Simulation summary

crystal, symmetry, case, method, remark, result
interstitial C in the subsurface of Si/Ti-terminated Ti5Si3(0001), -, "2.1 C atoms/nm², most stable site 2.15 to 4.3 Å deep", r2SCAN+rVV10 on rescaled rev-vdW-DF2 geometries, the same calculation in rev-vdW-DF2 missed its lab check on pure metals; the slab may have a lower magnetic state, "absorption energy (C taken from gaseous CH4 minus 2 H2, negative if exothermic) -1.11 eV; energy relative to C on the surface -2.12 eV"
sapphire (aluminium oxide), -, "Pb_Al, in its lowest form at each charge", hybrid DFT (HSE06), the supercell may bias an open shell's anisotropy; not checked against measurements, change in formation energy at a hydrostatic volume change of -1.5% (charge 0) 375 meV; change in formation energy at a hydrostatic volume change of +1.5% (charge 0) -367 meV; change in formation energy at -2% biaxial strain in the (001) plane (charge 0) 988 meV; change in formation energy at +2% biaxial strain in the (001) plane (charge 0) -925 meV; change in formation energy at -1% strain under uniaxial stress along [100] (charge 0) 168 meV; change in formation energy at +1% strain under uniaxial stress along [100] (charge 0) -167 meV
luzonite Ga3AlAs4, P-43m, "Cd on Ga's site, an ordered alloy, in the growth that favours it most, with chemical potentials relative to the elements of -0.23 eV for Cd and -0.8 eV for Ga", r2SCAN with HSE06 band edges + a hydrogenic model with r2SCAN's band mass, not checked against measurements, formation energy with Fermi level at valence band top (charge 0) 1.04 eV
α-quartz SiO2(0001) with a geminal silanol density of 9.7 nm⁻², -, "surface O atom (bonded to H and Si, and to Ga of the adsorbate; donating an H bond to O; 0.1 Å below the adsorbate-free surface's top heavy atom) beside intact adsorbed GaCl3, coverage 0.70 per nm²", PBEsol ΔSCF on r2SCAN+rVV10 geometries, "its lab check passed, but had no case like this", "core-level O 1s binding energy (from the vacuum level of the adsorbate-free surface, calibrated to one measured line) 538.88 eV; core-level O 1s binding-energy shift (relative to the substrate's own line) 0.90 eV"
a-Ga-Zn-O (cation ratio Ga:Zn = 1:2), -, "O atom (bonded to 1 Ga and 2 Zn; 2.56 Å from the defect) at interstitial H (charge -1; as a hydroxyl; nearest metals Ga at 2.3 Å, Ga at 2.5 Å, Ga at 2.5 Å, Zn at 3.0 Å and Zn at 3.5 Å)", HSE06 on r2SCAN geometries, "such values missed their lab check; a learned potential made the glass; metals trap two of the electrons, and in HSE06 such forms are almost never as stable as charge +1", quadrupole coupling C_Q of ¹⁷O 4.78 MHz
gaseous Hf(NMe2)3(NSi2H6), -, name: tris(dimethylamido)(disilylamido)hafnium, r2SCAN-D4//ωB97X-D3(BJ), not checked against measurements, vertical ionization energy 7.19 eV; adiabatic ionization energy (the cation is rearranged) 6.83 eV
bilayer of MoSiGeN4 (N-Si-N-Mo-N-Ge-N from the bottom) in AbBcBbA CbBaBbC stacking, -, "sites lettered from the bottom, anions in capitals", r2SCAN+rVV10, not checked against measurements, energy relative to AbBcBbA BaAcAaB stacking 43.55 meV per unit cell; electrostatic potential step (vacuum above minus below) -1035.9 mV; electron transfer from the lower layer to the upper -0.55 ×10¹² cm⁻²
clean GaAs(001)-β2(2×4), -, "reaction CBr4(g) → CBr3* + Br* (dissociative adsorption) at the two atoms of one dimer (bare As and bare As), the dimer is a top one, 2.55 nm² cell", r2SCAN+rVV10, not checked against measurements; the adsorbed state is at another site, adsorption energy before reaction (negative if bound) -0.78 eV